r2SCAN+rVV10 run on As4LaSr2Zn2 [C2/m] finished: optical absorption per unit volume of a small spherical particle in water between 400 and 700 nm = 6.2 μm²/μm³, optical absorption per unit volume of a small spherical particle in water between 700 and 1350 nm = 2.5 μm²/μm³
DFT-r2SCAN run on AgAl6Ba [P4/mmm] finished: optical absorption per unit volume of a small spherical particle in water between 400 and 700 nm = 9.6 μm²/μm³, optical absorption per unit volume of a small spherical particle in water between 700 and 1350 nm = 5.7 μm²/μm³
DFT-r2SCAN run on GaNiTm [Pnma] finished: optical absorption per unit volume of a small spherical particle in water between 400 and 700 nm = 19 μm²/μm³, optical absorption per unit volume of a small spherical particle in water between 700 and 1350 nm = 5.8 μm²/μm³
DFT-r2SCAN run on GeLiRh2 [Fm-3m] finished: optical absorption per unit volume of a small spherical particle in water between 400 and 700 nm = 18 μm²/μm³, optical absorption per unit volume of a small spherical particle in water between 700 and 1350 nm = 8.0 μm²/μm³